Relaxed structures from a DFT study of N on O's site near the interface of amorphous HfO2 on amorphous InGa3Zn2O8

They can include metastable forms and reference structures, such as a clean host or a free molecule. Learned potentials proposed many of the starting structures, and made any amorphous part.

A periodic cell (Ga60Hf80In20NO319Zn40, charge +1), relaxed in HSE06:
520
Lattice="11 11 0 -11 11 0 0 0 25.96" pbc="T T T"
O -4.745 8.41 0.015
O 8.202 12.331 0.012
Ga 0.862 4.846 0.164
Ga 0.847 15.91 0.227
O 0.605 1.34 0.404
O 0.637 12.349 0.386
Ga -9.16 9.39 0.542
Ga 1.789 9.374 0.563
O -6.725 11.009 0.675
O 4.284 11.015 0.662
O 0.66 19.013 0.701
O 4.542 5.777 0.77
O 0.461 8.12 0.849
O 4.456 16.771 0.759
O -0.725 5.847 0.937
O 3.423 8.475 0.919
O -0.81 16.896 0.95
O -7.545 8.49 0.975
Zn -6.238 12.91 0.982
Zn 4.743 12.927 0.969
In -1.263 2.451 1.117
In -1.227 13.424 1.101
O 7.74 9.846 1.315
O -3.283 9.974 1.284
O 1.831 5.528 1.646
O -3.834 5.866 1.699
In 9.84 9.929 1.671
Zn 7.247 11.787 1.676
Zn -3.706 11.863 1.66
O 1.745 16.581 1.742
O -3.731 17.008 1.711
Zn -3.92 7.976 1.756
Zn 6.996 8.007 1.759
In -1.212 9.806 1.817
O -9.996 10.383 1.942
O 1.057 10.394 1.952
Ga -6.521 9.793 2.115
Ga 4.47 9.794 2.08
Ga -9.602 12.343 2.131
Ga 1.412 12.299 2.142
O -4.804 13.649 2.145
O 6.164 13.669 2.131
Zn -5.273 15.623 2.058
Zn 5.632 15.638 2.061
Ga 0.518 6.788 2.242
O -7.853 13.054 2.176
O 3.149 13.052 2.183
O -1.988 7.778 2.336
Ga 0.364 17.949 2.312
O 0.569 3.062 2.381
O 0.57 14.014 2.392
O -2.099 3.744 2.548
Ga -2.112 5.639 2.511
In 3.47 6.782 2.485
O -1.653 11.844 2.479
O 9.391 11.808 2.528
O -2.158 14.686 2.511
Ga -2.06 16.527 2.537
In 3.371 17.808 2.54
O -1.397 19.008 2.494
Zn 2.634 3.877 2.671
Zn 2.599 14.88 2.665
O -5.814 8.085 2.913
O 5.211 8.114 2.875
O -5.227 11.056 2.96
O 5.816 11.061 2.952
O 1.724 7.867 3.129
O 1.646 18.962 3.236
O 4.24 4.917 3.367
O 4.178 15.939 3.389
O -0.404 5.831 3.547
O -7.682 10.227 3.502
O 3.351 10.204 3.475
Zn -3.46 13.821 3.627
Zn 7.487 13.937 3.552
O -0.395 16.73 3.554
Ga 1.513 9.671 3.735
Ga -9.509 9.775 3.731
Zn 4.069 12.046 3.688
Zn -6.921 12.064 3.7
Ga 0.158 4.1 3.882
Ga 0.192 15.035 3.911
O -0.667 9.632 3.953
O -9.789 11.839 4.076
O 1.179 11.762 4.095
O -2.795 17.142 4.23
O -2.816 6.06 4.291
Ga -4.22 10.652 4.416
Ga 6.797 10.654 4.437
In -1.853 7.924 4.479
In -0.906 11.785 4.51
In -1.812 18.981 4.539
O -0.342 20.679 4.505
O 1.9 4.241 4.551
O -3.801 8.901 4.642
O 7.195 8.89 4.588
In 10.126 11.842 4.576
O 1.908 15.094 4.601
Ga -5.378 7.883 4.694
Ga 5.519 7.916 4.708
O 3.457 6.878 4.873
O -2.984 11.981 4.923
O 3.218 17.787 4.938
O -0.744 3.001 5.045
O 8.07 11.924 4.979
O -0.776 13.954 5.041
O 6.641 14.533 5.112
O -4.343 14.632 5.073
Ga 3.457 5.046 5.15
Ga 3.411 15.979 5.191
O 3.743 12.932 5.302
O -7.234 13.055 5.262
Ga -3.764 5.171 5.542
Ga -3.714 16.253 5.516
O -5.157 6.362 5.64
O 1.62 9.29 5.581
O 5.941 6.469 5.698
O -5.141 11.194 5.91
O 5.891 11.189 5.943
In 1.932 12.278 6.01
In -9.06 12.486 5.981
Ga 2.771 8.013 6.112
O -8.937 9.607 6.082
Zn 5.095 13.907 6.196
Zn -5.86 14.004 6.157
O -6.325 8.574 6.285
O 4.593 8.686 6.303
Ga 2.872 18.9 6.271
O -1.262 7.91 6.455
O -1.212 18.889 6.498
O -0.141 0.483 6.644
O -0.226 11.31 6.558
Zn -0.046 20.463 6.607
Zn 0.035 9.318 6.703
Ga -3.592 12.071 6.74
Ga -0.574 3.45 6.817
O 4.093 4.571 6.828
Ga 7.429 12.052 6.768
Ga -0.55 14.386 6.811
O 4.079 15.507 6.865
Ga -6.311 10.304 6.98
N -8.259 10.61 6.95
Ga 4.737 10.37 7.087
O 1.12 2.861 7.275
O -3.1 5.211 7.282
O -0.499 5.203 7.276
O 1.051 13.615 7.328
O -0.443 16.123 7.32
O -3.031 16.197 7.25
Zn -5.299 7.099 7.392
Zn 5.656 7.208 7.415
O 3.027 10.995 7.376
O -4.675 13.314 7.546
O -1.886 2.381 7.626
Ga -1.892 6.633 7.625
O -1.912 13.325 7.577
O 6.335 13.289 7.582
Ga -1.86 17.61 7.646
O 2.057 7.425 7.7
O -2.74 10.766 7.787
O 8.332 10.763 7.799
O 2.029 18.39 7.783
O 7.405 7.647 8.227
O -3.605 7.655 8.196
Ga -1.118 11.645 8.188
Ga 9.903 11.69 8.246
Zn 0.915 5.907 8.264
Zn 0.916 16.853 8.354
O -5.32 10.408 8.511
O 5.794 10.401 8.57
O 0.321 20.767 8.644
In -3.325 3.606 8.69
O 0.414 9.796 8.666
In -3.309 14.603 8.661
Ga 4.205 4.663 8.765
Ga -3.61 9.42 8.823
Ga -8.883 10.27 8.777
Ga 4.193 15.643 8.805
O -6.459 6.651 8.881
O 4.541 6.651 8.891
Ga 7.443 9.411 8.859
Ga 2.204 10.329 8.894
Zn 1.76 2.684 9.004
Zn 1.775 13.625 9.038
O -7.229 13.855 9.105
O -0.814 6.904 9.224
Zn -5.521 12.501 9.15
Zn 5.486 12.496 9.193
O 3.774 13.844 9.172
O -0.813 17.873 9.245
Ga 2.844 7.382 9.444
O -4.986 15.631 9.534
Ga 2.848 18.369 9.506
O 2.359 5.449 9.585
O -7.601 9.179 9.567
O 3.463 9.167 9.569
O 6.001 15.631 9.571
O 2.392 16.438 9.645
O -9.051 11.757 9.815
Ga -0.294 8.693 10.014
O 1.963 11.758 9.981
O -1.103 11.979 10.02
Ga -0.301 19.672 10.021
O -2.082 9.326 10.099
O 8.926 9.319 10.146
O 9.91 12.005 10.072
O -3.831 13.043 10.072
O 7.177 13.049 10.108
In -4.701 6.641 10.194
In 6.316 6.632 10.19
O -4.613 8.859 10.432
O -2.154 15.153 10.441
O -2.146 4.16 10.454
O 6.407 8.827 10.477
O 1.337 7.826 10.596
O 1.317 18.803 10.617
Ga -1.455 5.868 10.686
Ga -6.199 9.881 10.656
Ga 4.843 9.855 10.7
O -6.186 11.697 10.749
Ga -1.464 16.853 10.709
O 1.161 3.102 10.769
O 4.839 11.67 10.786
O 1.113 14.13 10.767
Ga -2.698 11.932 10.999
Ga 8.305 11.931 11.035
O -2.875 6.865 11.145
Zn -10.458 11.443 11.106
Zn 0.476 11.444 11.125
In -7.703 12.99 11.155
In 3.332 12.97 11.213
O -2.872 17.852 11.182
Ga 1.849 4.792 11.405
Ga 1.842 15.766 11.45
Ga -3.074 8.824 11.647
Zn -3.767 14.463 11.552
Zn 7.249 14.472 11.581
O 3.547 4.01 11.663
O -0.027 5.29 11.676
Ga 7.928 8.806 11.687
O 3.542 14.987 11.718
O -0.039 16.301 11.706
O 0.076 9.59 11.841
O 0.105 20.607 11.842
O -5.935 6.664 11.865
O 5.092 6.651 11.87
In -0.716 3.131 12.034
In -0.724 14.136 12.042
O -3.326 10.69 12.193
O 7.676 10.683 12.22
O 4.489 9.329 12.399
O -6.509 9.352 12.366
Ga 4.728 5.037 12.53
Ga 1.132 8.023 12.484
O -2.629 13.095 12.486
O 8.367 13.095 12.518
Ga 4.729 16.045 12.538
Ga 1.126 19.029 12.498
O 0.01 1.286 12.795
O 2.104 6.308 12.814
O 0.001 12.284 12.817
O 2.102 17.309 12.831
O -8.209 11.931 12.866
O 2.826 11.941 12.936
O -4.776 15.093 12.978
O 6.235 15.12 12.992
Zn 5.687 8.03 13.196
Zn -5.319 8.06 13.181
O 1.291 3.713 13.33
O -3.414 8.246 13.334
O 1.287 14.719 13.336
O -0.419 7.383 13.381
O 7.587 8.242 13.374
O -0.417 18.397 13.404
Zn -0.602 10.415 13.462
Zn 10.396 10.433 13.45
Zn -7.563 10.219 13.61
Zn 3.445 10.208 13.638
O -1.284 4.186 13.814
O -1.284 15.182 13.828
Hf 0.255 5.508 13.867
Hf 0.248 16.516 13.88
Hf 1.583 1.932 14.092
O 2.091 8.6 14.059
Hf -3.579 11.795 14.083
Hf 7.421 11.797 14.101
Hf 1.572 12.937 14.104
O 2.101 19.606 14.059
O 4.3 5.232 14.371
O 4.3 16.235 14.38
Zn -2.084 7.476 14.501
Zn -2.082 18.462 14.528
Hf 3.177 6.916 14.708
O -2.066 10.677 14.716
O 8.941 10.682 14.725
O -5.26 13.013 14.721
O 5.736 13.021 14.728
Hf 3.178 17.916 14.71
O -6.077 7.931 14.963
O 4.918 7.925 14.976
Hf -5.261 15.004 15.05
O -10.456 10.791 15.052
O 0.538 10.786 15.062
Hf 5.737 15.01 15.059
O -4.864 10.605 15.265
O 6.128 10.61 15.274
O -2.522 13.122 15.334
O 8.484 13.127 15.347
O 1.663 5.667 15.362
O 1.661 16.671 15.371
O -7.699 10.578 15.506
O 3.299 10.567 15.532
O -7.952 13.427 15.486
O 3.036 13.429 15.505
O -3.672 5.047 15.608
O -0.914 5.936 15.611
O -3.669 16.039 15.602
O -0.921 16.936 15.624
O 0.421 2.188 15.748
Hf -1.863 4.084 15.812
O 0.409 13.188 15.759
Hf -1.861 15.073 15.821
O -3.027 7.897 16.139
Hf -9.422 9.449 16.146
Hf -1.052 11.84 16.101
Hf 9.959 11.844 16.104
Hf -6.384 11.963 16.115
Hf 4.604 11.97 16.119
Hf 1.573 9.446 16.159
O -3.042 18.875 16.159
Hf -4.826 8.845 16.419
Hf 6.169 8.847 16.426
O 2.706 7.667 16.6
O 2.713 18.671 16.597
O -0.001 8.097 16.715
O 0.002 19.1 16.707
O -5.585 14.95 17.039
O 5.413 14.953 17.049
Hf 1.839 2.98 17.142
O -0.041 4.102 17.059
Hf 0.677 6.186 17.073
O -0.04 15.106 17.069
Hf 0.681 17.192 17.08
Hf 1.83 13.977 17.154
O -0.893 10.375 17.497
O 10.116 10.374 17.495
O -5.504 7.177 17.553
O 5.489 7.183 17.561
O -5.037 12.2 17.614
O 5.951 12.209 17.616
O -2.551 4.263 17.729
Hf -1.863 8.481 17.743
O -2.552 15.272 17.737
Hf -1.862 19.486 17.738
Hf -4.152 5.6 17.816
Hf -4.148 16.614 17.808
O -1.459 1.822 17.887
O -6.056 9.707 17.9
O -3.513 9.673 17.902
O 4.941 9.711 17.91
O 7.489 9.682 17.893
O -8.826 10.075 17.886
O 2.162 10.072 17.901
O -1.465 12.833 17.878
O -7.488 12.866 17.876
O 3.499 12.865 17.89
O 2.175 4.82 18.006
O 2.177 15.817 18.012
Hf -7.307 8.073 18.43
Hf 3.683 8.078 18.434
O 1.071 1.768 18.548
O 1.055 12.76 18.559
O -2.757 6.833 18.684
O -2.754 17.84 18.691
Hf -5.713 13.827 18.799
Hf 5.274 13.829 18.811
Hf -0.937 3.635 18.905
O -0.242 5.754 18.914
Hf -0.939 14.645 18.913
O -0.239 16.755 18.921
O 1.662 7.51 18.998
O 1.667 18.504 18.985
Hf -4.588 10.922 19.207
Hf 6.399 10.926 19.197
Hf -0.921 11.419 19.243
Hf 10.079 11.404 19.25
Hf -8.315 11.488 19.301
Hf 2.676 11.487 19.316
O -4.902 15.747 19.433
O 6.095 15.742 19.446
O -0.858 19.425 19.539
O -0.868 8.42 19.552
O 3.836 6.435 19.656
O 3.839 17.435 19.664
O -4.082 13.092 19.809
O 6.906 13.092 19.818
Hf 1.783 5.62 19.912
Hf 1.781 16.613 19.916
O -6.364 11.926 19.981
O 4.626 11.931 19.988
O -7.719 9.405 20.088
O 3.272 9.413 20.095
O -2.634 10.798 20.105
O 8.351 10.803 20.094
O -10.204 10.772 20.154
O 0.779 10.777 20.173
O 0.742 3.893 20.321
O -2.127 4.508 20.291
O 0.742 14.885 20.328
O -2.117 15.526 20.307
Hf -1.542 6.493 20.446
O -6.8 14.435 20.431
O 4.188 14.438 20.442
Hf -1.537 17.509 20.45
O -1.1 2.059 20.452
Hf 0.959 8.765 20.511
O -1.117 13.07 20.454
Hf 0.977 19.762 20.495
O -4.855 9.739 20.918
O 6.13 9.745 20.904
O -8.62 12.584 21.125
O 2.369 12.584 21.14
Hf 4.736 5.325 21.166
Hf 4.727 16.326 21.182
O 0.401 6.782 21.275
O -2.936 7.68 21.337
Hf -3.416 14.279 21.281
Hf 7.575 14.28 21.287
O 0.409 17.793 21.269
O -2.939 18.693 21.333
Hf 0.586 2.284 21.515
Hf 0.569 13.272 21.529
O 2.659 5.597 21.74
O 2.654 16.6 21.744
Hf -2.896 9.629 21.793
Hf 8.081 9.639 21.775
Hf -6.621 9.049 21.873
Hf 4.373 9.054 21.867
O -0.726 9.475 21.931
O -0.75 20.508 21.887
O -4.384 4.917 22.002
O -5.718 7.182 22.018
O 5.274 7.183 22.004
Hf -6.78 13.002 21.987
Hf 4.207 13.011 22.003
O -4.372 15.928 21.987
O 2.277 8.434 22.138
O 2.29 19.443 22.136
O -1.885 5.714 22.513
O -6.737 10.967 22.531
O 4.25 10.972 22.543
O -4.774 13.166 22.521
O 6.214 13.159 22.538
O -1.88 16.75 22.543
O -2.314 2.79 22.921
O -2.304 13.808 22.922
O -6.766 14.97 22.892
O 4.212 14.971 22.904
Hf -3.783 6.691 22.958
Hf -3.791 17.702 22.953
O 0.492 3.45 23.13
Hf 1.621 6.767 23.061
O 0.492 14.469 23.125
Hf 1.633 17.779 23.065
O 0.436 0.936 23.226
O 0.427 11.948 23.255
O 7.077 8.762 23.421
O -3.864 8.737 23.455
O -2.332 10.744 23.482
O 8.655 10.732 23.485
Hf -0.336 10.155 23.736
Hf -0.348 21.162 23.69
Hf -1.32 4.33 23.833
Hf -1.308 15.342 23.832
O 0.314 19.225 23.905
O 0.338 8.208 23.973
O -6.747 8.931 24.04
O 4.222 8.921 24.013
O -7.822 12.722 24.013
O 3.163 12.719 24.043
O 3.074 6.339 24.421
Hf 7.096 13.213 24.418
Hf -3.895 13.255 24.413
O 3.097 17.373 24.404
O 0.292 5.786 24.499
O -5.231 5.974 24.494
O 5.769 5.984 24.477
O 0.299 16.805 24.514
Hf -7.044 10.878 24.562
Hf 3.912 10.859 24.566
Hf 1.279 2.158 24.674
O -4.899 11.342 24.722
O 6.107 11.308 24.73
Hf 1.275 13.209 24.683
Hf 4.136 4.482 24.758
O -2.582 6.708 24.761
Hf 4.123 15.502 24.777
O -2.61 17.854 24.767
O -2.961 3.956 25.019
O 1.923 10.303 24.967
O -9.052 10.358 24.973
O -2.986 15.041 24.98
Hf -3.506 9.933 25.115
Hf 7.477 9.89 25.095
Hf -0.818 7.359 25.382
Hf -6.396 7.46 25.396
Hf 4.576 7.457 25.355
O -5.576 14.034 25.409
O 5.42 14.026 25.388
Hf -0.786 18.383 25.363
O -0.328 3.486 25.525
O 2.329 3.811 25.473
O -1.4 9.429 25.488
O -0.327 14.537 25.547
O 2.315 14.861 25.508
O -1.355 20.467 25.492
Zn -3.777 5.501 25.794
Zn -3.745 16.595 25.794
O -2.771 12.389 25.897
O 6.194 8.442 25.951
